Calculated properties

Task: estimate the DFT-r2SCAN result for ZrInAl in I41/amd.
Answer: ratio of the two largest principal plasma energies (smaller/larger) 1, solar absorptance α_s (flat surface) 45 %, visible light transmittance of a film 10 nm thick 21 %, plasmonic FOM (−Re ε/Im ε) at 633 nm 0.00, reflectivity R(λ = 633 nm) 52 % and reflectance contrast between polarisations at 633 nm 1 points

Q: What does DFT-r2SCAN give for Y5Si3H in P63/mcm?
A: The ratio of the two largest principal plasma energies (smaller/larger) is 0.68, the solar absorptance α_s (flat surface) is 55 %, the visible light transmittance of a film 200 nm thick is 0.00 %, the plasmonic FOM (−Re ε/Im ε) at 555 nm is 0.00, the reflectivity R(λ = 555 nm) is 43 % and the reflectance contrast between polarisations at 555 nm is 0 points.

Task: estimate the DFT-r2SCAN result for trivanadium silicide (V3Si) in P4_2/n, #86.
Answer: ratio of the two largest principal plasma energies (smaller/larger) 0.79, solar absorptance α_s (flat surface) 40 %, visible light transmittance of a film 10 nm thick 18.3 %, plasmonic FOM (−Re ε/Im ε) at 555 nm 0.00, reflectivity R(λ = 555 nm) 56 % and reflectance contrast between polarisations at 555 nm 4 points

Task: estimate the DFT-r2SCAN result for Al3Zr2 in Fdd2, #43.
Answer: ratio of the two largest principal plasma energies (smaller/larger) 0.77, solar absorptance α_s (flat surface) 47 %, visible light transmittance of a film 10 nm thick 24 %, plasmonic FOM (−Re ε/Im ε) at 633 nm 0.00, reflectivity R(λ = 633 nm) 52 % and reflectance contrast between polarisations at 633 nm 3 points